Computed values

the reaction CH3C(O)CHCCHC* + O* → CH2C(O)CHCCHC* + OH* on Ru(0001)
functional: RPBE//rev-vdW-DF2
remark: the barrier may be too low, as DFT didn't follow the whole path
reaction barrier referenced to the separately adsorbed reactants: 1.53 eV